Calculated properties

G0W0@HSE06 with spin-orbit coupling run on AgAs₂In₃S₂ (space group P4̄m2, tetragonal) finished: E_inv (G0W0, negative for inverted bands) = 0.91 eV, class margin from G₀W₀ quasiparticle energies = 0.91 eV
G0W0@HSE06 with spin-orbit coupling run on As₂GaK₂Na (space group Ibam, orthorhombic) finished: E_inv (G0W0, negative for inverted bands) = 1.99 eV, class margin from G₀W₀ quasiparticle energies = 1.99 eV
G0W0@HSE06 with spin-orbit coupling run on TiSe3 (space group P21/m) finished: E_inv (G0W0, negative for inverted bands) = 1.18 eV, class margin from G₀W₀ quasiparticle energies = 1.18 eV
G0W0@HSE06 with spin-orbit coupling run on CdAlBiTe (space group R3m), start: HSE06 finished: E_inv (G0W0, negative for inverted bands) = 0.31 eV
G0W0@HSE06 with spin-orbit coupling run on Rb₂Te₅Th₂ (space group Cmce, orthorhombic) finished: E_inv (G0W0, negative for inverted bands) = 0.70 eV, class margin from G₀W₀ quasiparticle energies = 0.70 eV
G0W0@HSE06 with spin-orbit coupling run on bismuth trioxide (space group P4̄2₁c, tetragonal) finished: E_inv (G0W0, negative for inverted bands) = 2.90 eV, class margin from G₀W₀ quasiparticle energies = 2.90 eV
G0W0@HSE06 with spin-orbit coupling run on As₄CdIn₄Se (space group R3m, rhombohedral) finished: E_inv (G0W0, negative for inverted bands) = 0.38 eV
G0W0@HSE06 with spin-orbit coupling run on Sn₃Sr₂Zn (space group P6₃/mmc, hexagonal) finished: E_inv (G0W0, negative for inverted bands) = -0.74 eV, class margin from G₀W₀ quasiparticle energies = 0.53 eV